Simulation summary

When Ag2 Ba2 Ca1 S4 (C2/m) is calculated with r2SCAN+rVV10, the mean vibrational wavenumber of the Ag sublattice is 79 cm^-1, the mean vibrational wavenumber of the Ba sublattice is 89 cm^-1, the mean vibrational wavenumber of the Ca sublattice is 172 cm^-1 and the mean vibrational wavenumber of the S sublattice is 203 cm^-1.

We ran r2SCAN+rVV10 on Ca1 K2 Se4 Th1 (P2/m) and found that its mean vibrational wavenumber of the K sublattice is 121 cm^-1, its mean vibrational wavenumber of the Ca sublattice is 173 cm^-1, its mean vibrational wavenumber of the Th sublattice is 99 cm^-1 and its mean vibrational wavenumber of the Se sublattice is 126 cm^-1.

When Ba2 Lu2 O5 (Ima2) is calculated with r2SCAN meta-GGA, the mean vibrational wavenumber of the Ba sublattice is 104 cm^-1, the mean vibrational wavenumber of the Lu sublattice is 140 cm^-1 and the mean vibrational wavenumber of the O sublattice is 350 cm^-1.

When Sc(TeO3)F (Pnna) is calculated with r2SCAN meta-GGA, the mean vibrational wavenumber of the Sc sublattice is 289 cm^-1, the mean vibrational wavenumber of the Te sublattice is 185 cm^-1, the mean vibrational wavenumber of the O sublattice is 421 cm^-1 and the mean vibrational wavenumber of the F sublattice is 261 cm^-1.

We ran r2SCAN meta-GGA on Ca2 O9 Pb1 Si3 (P-1) and found that its mean vibrational wavenumber of the Ca sublattice is 210 cm^-1, its mean vibrational wavenumber of the Pb sublattice is 78 cm^-1, its mean vibrational wavenumber of the Si sublattice is 583 cm^-1 and its mean vibrational wavenumber of the O sublattice is 488 cm^-1.

When P1 Si1 Zn1 (C2/m) is calculated with r2SCAN meta-GGA, the mean phonon frequency is 255 cm^-1, the θD (from mean phonon frequency) is 489 K, the width of the largest phonon bandgap is 0 cm^-1, the ZPVE is 47.4 meV per atom and the mass-specific isochoric heat capacity at 298 K is 0.517 J/(g K).

We ran r2SCAN meta-GGA on D019 Ni3Sn and found that its mean vibrational wavenumber of the Ni sublattice is 183 cm^-1 and its mean vibrational wavenumber of the Sn sublattice is 152 cm^-1.

When tetragonal CuCr2O4 (I41/amd) is calculated with r2SCAN+U, the mean vibrational wavenumber of the Cu sublattice is 150 cm^-1, the mean vibrational wavenumber of the Cr sublattice is 323 cm^-1 and the mean vibrational wavenumber of the O sublattice is 479 cm^-1.

We ran r2SCAN+rVV10 on Se2 Te1 (C2) and found that its mean vibrational wavenumber of the Te sublattice is 96 cm^-1 and its mean vibrational wavenumber of the Se sublattice is 124 cm^-1.

We ran r2SCAN meta-GGA on Cr1 Rh2 Te4 (C2/m) and found that its mean vibrational wavenumber of the Cr sublattice is 163 cm^-1, its mean vibrational wavenumber of the Rh sublattice is 151 cm^-1 and its mean vibrational wavenumber of the Te sublattice is 121 cm^-1.

We ran r2SCAN meta-GGA on ZnCo2Te4 (Fd-3m) and found that its mean vibrational wavenumber of the Zn sublattice is 137 cm^-1, its mean vibrational wavenumber of the Co sublattice is 221 cm^-1 and its mean vibrational wavenumber of the Te sublattice is 130 cm^-1.

We ran r2SCAN meta-GGA on O8 Sn3 Sr2 (C2/m) and found that its mean vibrational wavenumber of the Sr sublattice is 146 cm^-1, its mean vibrational wavenumber of the Sn sublattice is 208 cm^-1 and its mean vibrational wavenumber of the O sublattice is 431 cm^-1.

When Cl3 Mo1 Se1 (C2/c) is calculated with r2SCAN+U+rVV10, the mean vibrational wavenumber of the Mo sublattice is 194 cm^-1, the mean vibrational wavenumber of the Se sublattice is 158 cm^-1 and the mean vibrational wavenumber of the Cl sublattice is 193 cm^-1.

When N12 P6 S1 Zn4 (I-43m) is calculated with r2SCAN meta-GGA, the mean vibrational wavenumber of the Zn sublattice is 178 cm^-1, the mean vibrational wavenumber of the P sublattice is 592 cm^-1, the mean vibrational wavenumber of the N sublattice is 677 cm^-1 and the mean vibrational wavenumber of the S sublattice is 267 cm^-1.

We ran r2SCAN+rVV10 on Ag1 Cu1 In2 Se2 Te2 (C2) and found that its mean phonon frequency is 119 cm^-1, its θD (from mean phonon frequency) is 228 K, its width of the largest phonon bandgap is 0 cm^-1, its ZPVE is 22.1 meV per atom and its mass-specific isochoric heat capacity at 298 K is 0.237 J/(g K).

We ran r2SCAN+rVV10 on BiO(IO3) (Pca21) and found that its mean vibrational wavenumber of the Bi sublattice is 99 cm^-1, its mean vibrational wavenumber of the I sublattice is 201 cm^-1 and its mean vibrational wavenumber of the O sublattice is 381 cm^-1.